Computed values

| Formula | Space group | Case | Theory | Remark | Surface energy σ [J/m2] | expt. |
|---|---|---|---|---|---|---|
| (30-31) LaIr5 surface | P6/mmm, No. 191 | - | r²SCAN | perhaps lowered by a distortion | 1.8 | - |
| Fe3Ir8 | C2/m | (112) surface | r²SCAN | - | 2.5 | - |
| (3 2 1) Ti4WIr3 surface | Im-3m, No. 229 | - | r²SCAN | - | 2.6 | - |
| (1 1 0) CaCu16Cd7Si8S32 surface | Cm, No. 8 | - | r²SCAN | - | 0.3 | - |
| (1 1 1) YZrRu2 surface | P4/mmm, No. 123 | - | r²SCAN | - | 2.1 | - |
| (0 3 1) orthorhombic Y3Ge5 surface | - | - | r²SCAN | - | 0.8 | - |
| (1 0 1) CaSc2S4 surface | Pnma, No. 62 | - | r²SCAN | - | 0.8 | - |
| (1 0 -1) Na2B2Se7 surface | C2/c, No. 15 | - | r²SCAN | - | 0.1 | - |
| Y3Pd4 | R-3 | (4-3-11) surface | r²SCAN | - | 1.2 | - |
| carbon dioxide (CO2) | R-3c, No. 167 | (01-12) surface plane | r2SCAN+rVV10 | - | 0.1 | - |
| (1 1 1) MgZr6N surface | P-1, No. 2 | - | r²SCAN | - | 1.6 | - |
| (0 2 1) ordered ZnTe0.0625Se0.9375 surface | Cm, No. 8 | - | r²SCAN | - | 0.4 | - |
| (0 0 1) CoNi3Si4 surface | P2_1/m, No. 11 | nonmagnetic calculation | r²SCAN | - | 1.9 | - |
| (11-23) ordered Ga0.2Al0.8Sb surface | R3m, No. 160 | - | r2SCAN+rVV10 | - | 0.8 | - |
| InRuO4 | I41md | (211) surface | r²SCAN | may be polar | 1.2 | - |
| (1 0 2) K3PdHg2 surface | Pnma, No. 62 | - | r²SCAN | - | 0.2 | - |
| (2 0 -1) Li3LaPd2 surface | C2/m, No. 12 | - | r²SCAN | - | 0.6 | - |
| (0 0 1) ordered Ga2Ge0.875Si0.125S surface | I-4, No. 82 | - | r²SCAN | - | 0.9 | - |
| (0 0 1) CuAsSe surface | Pbcn, No. 60 | - | r²SCAN | - | 0.4 | - |
| (0 0 1) LaAuO3 surface | C2/m, No. 12 | - | r²SCAN | - | 0.7 | - |
| Mn2FeCr3O8 | R-3m | (11-20) surface | r2SCAN+U | - | 2.0 | - |
| (1 2 1) Co4Pt surface | I4/m, No. 87 | - | r2SCAN+rVV10 | - | 2.4 | - |
| Ag2GeS3 | Cmc21 | (010) surface | r²SCAN | - | 0.3 | - |
| (30-31) hexagonal tungsten monocarbide surface | P-6m2, No. 187 | - | GGA-PBEsol | - | 4.1 | WC (P-6m2): mean surface energy 2.8 J/m² |
| CsPb2I5 | I4/mcm | (112) surface | r2SCAN+rVV10 | - | 0.2 | - |
| (20-23) Hf2InN surface | P6_3/mmc, No. 194 | - | r²SCAN | - | 1.7 | - |
| (1 0 3) HfGeSe3 surface | Pnma, No. 62 | - | r2SCAN+rVV10 | - | 0.2 | - |
| Ti3PdZn2 | P4mm | (102) surface | r²SCAN | - | 2.0 | - |
| (0 0 1) alpha-BaAl2Ge2 surface | - | - | r²SCAN | - | 0.8 | - |
| (1 0 1) CaPtZn surface | Pnma, No. 62 | - | r²SCAN | - | 0.9 | - |
| (10-14) ordered Hf0.5Ti0.5C surface | R-3m, No. 166 | - | r2SCAN+rVV10 | - | 2.1 | - |
| (1 0 1) AgMg2InTe4 surface | I-42m, No. 121 | - | r²SCAN | - | 0.4 | - |